Simulation summary

| compound | space group | system | functional | remark | substitution energy [eV] |
|---|---|---|---|---|---|
| Cr3Si | Pm-3n | Cd substituting for Cr, 1 in 24 | PBEsol | - | 4.01 |
| magnesium orthovanadate | R-3m | H replacing O (3-fold site), on 1 of 32 sublattice sites | r2SCAN | - | 4.52 |
| Hf2ZrTiO8 | P-42m | Nb substituting for Ti, 1 in 4 | HSE06 | - | 2.14 |
| zinc molybdate | P2/c | Fe replacing Zn, on 1 of 4 sublattice sites | mBEEF | doubtful: it includes the strain energy of another functional's geometry | 0.43 |
| magnesium metasilicate post-perovskite | Cmcm | B replacing Si, on 1 of 12 sublattice sites | MACE-MPA-0+D3(BJ) (machine-learned potential) | - | 3.97 |
| In3AlAsSb3 | P3m1 | Sn replacing Al, on 1 of 4 sublattice sites | PBEsol | - | 0.41 |
| titanium niobium carbide (Ti3Nb2C4) | C2/m | Si replacing C (next to 1 Nb and 5 Ti), on 1 of 12 sublattice sites | PBEsol | - | 3.02 |
| Sr3AlO4F | I4/mcm | Ge replacing Al, on 1 of 4 sublattice sites | optB86b-vdW | doubtful: it includes the strain energy of another functional's geometry | 5.51 |
| yttrium platinum nickel germanide (Y2Pt3NiGe4) | C222 | Gd replacing Y, on 1 of 6 sublattice sites | PBEsol | - | -0.04 |
| Zr2InAl | I-4m2 | V substituting for Zr (site 1 of 2), 1 in 18 | HSE06 | - | 1.39 |
| Ge2Sb4Se3Te5 | Cm | P replacing Se (next to 3 Sb), on 1 of 9 sublattice sites | PET-OMAD-S (machine-learned potential) | doubtful: it includes the strain energy of another functional's geometry | 0.71 |
| CsRb2Ag3Bi2 intermetallic | R-3m | Zn replacing Ag, on 1 of 12 sublattice sites | HSE06 | doubtful | 0.95 |
| Au2Cu2Sn intermetallic | P4/mbm | Al replacing Sn, on 1 of 6 sublattice sites | r2SCAN+SOC | doubtful: it includes the strain energy of another functional's geometry | -0.46 |
| ZrTi4 intermetallic | C2/m | W replacing Ti, on 1 of 24 sublattice sites | PBEsol | - | 0.53 |
| SiGe | Imm2 | S replacing Ge (next to 4 Si), on 1 of 16 sublattice sites | LDA | doubtful: it includes the strain energy of another functional's geometry | 0.86 |
| lithium rhodium hydride (Li3RhH4) | Cmcm | Co replacing Rh, on 1 of 8 sublattice sites | r2SCAN | - | 1.46 |